Formula & Symmetry & Case & Functional & Remark & Result \\
\hline
La5As4Sb & I4/mmm & +1.5% biaxial strain in the (001) plane, other dimensions held & PET-OMat-S (machine-learned potential) & - & E_strain 6.615 meV per atom; half-trace of the in-plane stress tensor (compression negative) 2.195 GPa \\
BeHg4Se5 & I-4, tetragonal & +1.6% equibiaxial strain in (100), other strain components zero & r2SCAN & - & E_strain 4.786 meV per atom; half-trace of the in-plane stress tensor (compression negative) 1.778 GPa \\
GeSi4C & Imm2, orthorhombic & uniaxial ε_[010] = +2.4%, ε_⊥ = 0 & PET-OMat-S (machine-learned potential) & - & E_strain 6.447 meV per atom; uniaxial stress σ (positive in tension) 4.951 GPa \\
zinc selenide & P6_3mc, hexagonal & uniaxial strain ε = -2.4% along [11-20] & PBEsol & - & E_strain 3.321 meV per atom; uniaxial stress σ (positive in tension) -1.980 GPa \\
tantalum pentoxide & C2/m, monoclinic & uniaxial strain ε = +1.2% along [100] & r2SCAN & - & E_strain 0.038 meV per atom; uniaxial stress σ (positive in tension) 0.365 GPa \\
ordered SnTe0.25S1.75 & P3m1, trigonal & under biaxial strain of +1.5% in the (0001) plane & r2SCAN+D3(BJ) & - & E_strain 4.834 meV per atom; half-trace of the in-plane stress tensor (compression negative) 2.057 GPa \\
Sn2Si5C & I-4, tetragonal & under biaxial strain of +2.4% in the (001) plane & r2SCAN & - & E_strain 10.76 meV per atom; half-trace of the in-plane stress tensor (compression negative) 3.521 GPa \\
Ag4Tl4S6TeSe & P1 & +2.4% uniaxial strain along [001] & r2SCAN & - & E_strain 1.775 meV per atom; uniaxial stress σ (positive in tension) 0.883 GPa \\
SnPt2S2Se4 & P3m1, trigonal & uniaxial ε_[0001] = +1.5%, ε_⊥ = 0 & r2SCAN+D3(BJ) & - & E_strain 0.273 meV per atom; uniaxial stress σ (positive in tension) 0.382 GPa \\
Mg2SiS4 & P-3m1, trigonal & uniaxial strain ε = -1% along [11-20] & PET-OMat-S+D3(BJ) (machine-learned potential) & - & E_strain 0.413 meV per atom; uniaxial stress σ (positive in tension) -0.690 GPa \\
strontium digallide & P6/mmm, hexagonal & uniaxial strain ε = +4.5% along [1-100] & r2SCAN & doubtful & E_strain 17.51 meV per atom \\
Zr2Al3 & Fdd2, orthorhombic & -3% equibiaxial strain in (001), other strain components zero & EAM (force field) & doubtful: it relaxed to a cell whose proportions differ from the given one's by over 8% & E_strain 21.99 meV per atom; half-trace of the in-plane stress tensor (compression negative) -6.287 GPa \\
MnAu6Ag2 & C2/m, monoclinic & under biaxial strain of +1.2% in the (100) plane & PET-OMat-S (machine-learned potential) & - & E_strain 2.086 meV per atom; half-trace of the in-plane stress tensor (compression negative) 1.595 GPa \\
Ba2LaTaO6 & R-3 & -0.75% uniaxial strain along [1-100] & r2SCAN & - & E_strain -0.542 meV per atom; uniaxial stress σ (positive in tension) 0.199 GPa \\
CrPt12Zn3 & P4/mmm, tetragonal & under biaxial strain of -1.5% in the (001) plane & PET-OMat-S (machine-learned potential) & - & E_strain 4.446 meV per atom; half-trace of the in-plane stress tensor (compression negative) -3.412 GPa \\
Sn3Pb3STe5 & Cm & -0.8% biaxial strain in the (001) plane & PBEsol & - & E_strain 1.285 meV per atom; half-trace of the in-plane stress tensor (compression negative) -0.833 GPa \\